Simulation summary

cesium thallium bromide Cs4TlBr5 (I4, No. 79), biaxially strained by -0.5% in the (001) plane; HLE16; ⟨ε∞⟩: 2.271; long-wavelength refractive index n∞ averaged over polarisation directions: 1.507; optical anisotropy Δn (ne − no): -0.010
η-Sn4Au (Ccce, No. 68), uniaxially strained by +3% along [100]; HSE (remark: doubtful); total energy per atom referenced to zero strain: 4.629 meV atom⁻¹